Computed values

Ba3Mg2 [P-3m1]
functional: rSCAN
density of states within about 0.2 eV of the Fermi level: 1.273 states/eV per atom

VFeF6 [R-3], -1% biaxial strain in the (0001) plane
functional: optB88-vdW
density of states within about 0.2 eV of the Fermi level: 0.637 states/eV per atom
spin polarisation near the Fermi level: -100 %
largest spin moment on one atom: 3.857 μB

YZr2Au [P4mm], same cell size and shape as YZr2Ni
functional: SCAN
density of states within about 0.2 eV of the Fermi level: 0.999 states/eV per atom
mean Fermi velocity: 2.415 10⁵ m/s

AuMnO2 [C2/m]
functional: WC
remark: not the ground state
density of states within about 0.2 eV of the Fermi level: 0.131 states/eV per atom
spin polarisation near the Fermi level: 30.73 %
largest spin moment on one atom: 3.441 μB

Sc2TiSiC [P4/mmm]
functional: DFT (LDA)
density of states within about 0.2 eV of the Fermi level: 0.671 states/eV per atom

CuCd [Pnma]
functional: DFT (r2SCAN)
remark: doubtful
density of states within about 0.2 eV of the Fermi level: 0.269 states/eV per atom

NbRh2 [Fd-3m]
functional: HSE12
density of states within about 0.2 eV of the Fermi level: 1.032 states/eV per atom

LaYP2 [P4/mmm]
functional: DFT (PBEsol)
density of states within about 0.2 eV of the Fermi level: 0.111 states/eV per atom
shear modulus (Hill average): 52.46 GPa
Young's modulus (Hill average): 129.9 GPa
elastic constant C11: 147.4 GPa
elastic constant C12: 73.60 GPa
elastic constant C13: 26.24 GPa

SrIr2In2 [I4/mmm]
functional: DFT (PBEsol)
density of states within about 0.2 eV of the Fermi level: 0.461 states/eV per atom
shear modulus (Hill average): 31.87 GPa
Young's modulus (Hill average): 87.11 GPa
elastic constant C11: 150.4 GPa
elastic constant C12: 64.85 GPa
elastic constant C13: 98.20 GPa

WPt5 [P-62m], pressure: 3 GPa
functional: HSE12s
density of states within about 0.2 eV of the Fermi level: 0.808 states/eV per atom

LaCuSi [P63/mmc], -4.5% uniaxial strain along [11-20]
functional: DFT (r2SCAN)
density of states within about 0.2 eV of the Fermi level: 0.615 states/eV per atom
energy relative to the unstrained cell: 17.49 meV/atom
uniaxial stress, positive in tension: -4.632 GPa

Mg3Rh2Au [Cmmm], same cell size and shape as Mg3Rh2Ni
functional: r²SCAN+rVV10
density of states within about 0.2 eV of the Fermi level: 0.207 states/eV per atom

Y3Ru2Ni [P4/mmm], under biaxial strain of +2% in the (110) plane, other dimensions fixed
functional: LAK
density of states within about 0.2 eV of the Fermi level: 0.451 states/eV per atom

Cd2SnSiAs4 [I-42m]
functional: DFT (r2SCAN)
density of states within about 0.2 eV of the Fermi level: 0.048 states/eV per atom

TaPdGeSi [Pmn21]
functional: vdW-DF-C09
density of states within about 0.2 eV of the Fermi level: 0.521 states/eV per atom

Sr2CuGa [R3m]
functional: r²SCAN+SOC
density of states within about 0.2 eV of the Fermi level: 0.779 states/eV per atom

MgHfIrAl [F-43m]
functional: DFT (r2SCAN)
density of states within about 0.2 eV of the Fermi level: 0.176 states/eV per atom
mean Fermi velocity: 3.123 10⁵ m/s

V2Ta3 [R-3m]
functional: DFT (LDA)
density of states within about 0.2 eV of the Fermi level: 1.524 states/eV per atom

ZrHfSn [P4/nmm]
functional: DFT (r2SCAN)
density of states within about 0.2 eV of the Fermi level: 0.696 states/eV per atom
Drude plasma energy (mean over directions): 3.818 eV
Drude plasma energy (in the basal plane): 4.478 eV
Drude plasma energy (along c): 1.904 eV
resistivity times mean free path, ρλ (mean over directions): 15.39 10⁻¹⁶ Ω m²
resistivity times mean free path, ρλ (in the basal plane): 11.30 10⁻¹⁶ Ω m²

TiMn2Ga [Fm-3m]
functional: MGGAC
remark: doubtful
density of states within about 0.2 eV of the Fermi level: 0.678 states/eV per atom
mean Fermi velocity: 4.305 10⁵ m/s
spin polarisation near the Fermi level: -30.55 %
largest spin moment on one atom: 3.383 μB

marcasite-type RuN2, +3% [001] uniaxial strain
functional: HSE12s
density of states within about 0.2 eV of the Fermi level: 0.185 states/eV per atom
energy relative to the unstrained cell: 9.622 meV/atom
uniaxial stress, positive in tension: 11.85 GPa

Zr6GaZn [P-6m2]
functional: N12
density of states within about 0.2 eV of the Fermi level: 1.044 states/eV per atom

CaPtPb2O6 [Cmmm], +1.5% [100] uniaxial strain
functional: LAK
remark: doubtful: the average over energy may be far from the value at the Fermi level itself, and can even change the other way
density of states within about 0.2 eV of the Fermi level: 0.168 states/eV per atom

ZrMoZn4 [F-43m]
functional: DFT (r2SCAN)
density of states within about 0.2 eV of the Fermi level: 0.407 states/eV per atom

NiCu2Sn [Amm2], same cell size and shape as AgCu2Sn
functional: DFT (LDA)
density of states within about 0.2 eV of the Fermi level: 0.564 states/eV per atom

Pb2Si3C3 [Pm]
functional: DFT (LDA)
density of states within about 0.2 eV of the Fermi level: 0.253 states/eV per atom

ZrTiSb2 [R-3m]
functional: DFT (r2SCAN)
density of states within about 0.2 eV of the Fermi level: 0.834 states/eV per atom
mean Fermi velocity: 3.480 10⁵ m/s
Drude plasma energy (mean over directions): 3.907 eV
Drude plasma energy (in the basal plane): 3.860 eV
Drude plasma energy (along c): 4.000 eV
resistivity times mean free path, ρλ (mean over directions): 13.99 10⁻¹⁶ Ω m²

L12 CrPd3 [Pm-3m]
functional: rSCAN
remark: not the ground state
density of states within about 0.2 eV of the Fermi level: 1.427 states/eV per atom
mean Fermi velocity: 2.549 10⁵ m/s
spin polarisation near the Fermi level: 53.76 %
largest spin moment on one atom: 3.447 μB

Ta2PtGa3 [R-3m]
functional: DFT (PBEsol)
density of states within about 0.2 eV of the Fermi level: 0.390 states/eV per atom
shear modulus (Hill average): 94.93 GPa
Young's modulus (Hill average): 245.6 GPa
elastic constant C11: 303.4 GPa
elastic constant C12: 128.8 GPa
elastic constant C13: 138.0 GPa

LaY2Cd [P4/mmm], same cell size and shape as LaY2In
functional: DFT (r2SCAN)
density of states within about 0.2 eV of the Fermi level: 1.283 states/eV per atom
mean Fermi velocity: 2.686 10⁵ m/s
Drude plasma energy (mean over directions): 3.500 eV
Drude plasma energy (in the basal plane): 3.755 eV
Drude plasma energy (along c): 2.925 eV
resistivity times mean free path, ρλ (mean over directions): 14.96 10⁻¹⁶ Ω m²

Zr3NiO [Cmcm]
functional: DFT (LDA)
density of states within about 0.2 eV of the Fermi level: 0.696 states/eV per atom

Ga5N4Sb [R3m]
functional: DFT (PBEsol)
remark: doubtful
density of states within about 0.2 eV of the Fermi level: 0.136 states/eV per atom